Q: What does r2SCAN on HSE06 geometries give for La_Zr–La_Hf in hafnium zirconate (Pc) (polar orthorhombic polymorph, (001) planes occupied alternately by hafnium and zirconium, defect with net charge -1, electron spin 1/2 and symmetry close to C1) (remark: this charge is never the stable one; the defect's images may have set the spin's place)?
A: The net spin on all the Hf atoms is -0.02 electrons, the net spin on all the La atoms is 0.01 electrons, the net spin on all the O atoms is 1.03 electrons and the net spin on all the Zr atoms is -0.01 electrons.

Task: estimate the PBEsol on HSE06 geometries result for Ti_Hf–S_O in m-hafnium dioxide (-1 charge state, spin-1/2, at the O site with 3 Hf neighbors at an average distance of 2.08 Å, near-C1 symmetry).
Answer: net spin on all the Hf atoms 0.07 electrons, net spin on all the O atoms 0.11 electrons, net spin on all the S atoms 0.02 electrons and net spin on all the Ti atoms 0.81 electrons